First-principles data

the (010) Cd<sub>3</sub>Se<sub>2</sub>Te surface (space group No. 9) (3.8 Å film) was studied in HISS, where its calculated electronic band gap equals 2.86 eV.
Within PET-MAD-S 1.6 (machine-learned potential), TaRh<sub>2</sub>Ga (space group No. 123) (remark: without LO-TO splitting) is found to have a highest-frequency Γ mode without LO–TO splitting of 221 1/cm.
Within r2SCAN+SOC, the (11-20) HfZr<sub>2</sub>TiN<sub>4</sub> surface (space group No. 156) (7.7 Å film) (remark: doubtful: it includes the strain energy of another functional's geometry) is found to have a specific surface energy of 2.55 J/m^2.
In<sub>2</sub>Sb<sub>4</sub>O<sub>8</sub>BrCl (space group No. 139) was studied in rMS-RPBEl, where its effective mass of electrons equals 0.27 m_0.
A neutral Na-on-Zr antisite in Na2MgZrSe4 (space group P2/m) (32-atom cell, from the pure elements) was studied in HSE06 (remark: doubtful: it includes the strain energy of another functional's geometry), where its formation energy equals 6.26 eV.
Within PBEsol, TiNiCuZn (space group No. 216) is found to have a cell length a of 5.849 Å.
Within PBEsol, K2CdGeO4 (space group I-4) is found to have an effective mass of electrons of 0.39 m_0.
the (101) Fe<sub>2</sub>Co<sub>4</sub>CGe<sub>2</sub> surface (space group No. 139) (12.4 Å film) was studied in r²SCAN (remark: doubtful), where its workfunction equals 4.71 eV.
Within SOGGA11, a N substitutional on S (N<sub>S</sub>) (site 4 of 8) in Ta<sub>2</sub>WSnS<sub>8</sub> (space group No. 1) (1 in 16) is found to have an average DOS within approximately ±0.4 eV of the Fermi level of 0.311 states/eV per atom.
Within PBEsol, a neutral native Rh interstitial (Rh<sub>i</sub>) in YRhPtSi<sub>2</sub> (space group No. 119) (25-atom cell, from the pure elements) is found to have a formation energy of 1.89 eV.
Co<sub>3</sub>Ni<sub>2</sub>Ag (space group No. 187) was studied in r²SCAN, where its volume equals 11.8 Å3/atom.
NaAcPb2Se2S2 (space group #44) was studied in r²SCAN, where its calculated electronic band gap equals 1.41 eV.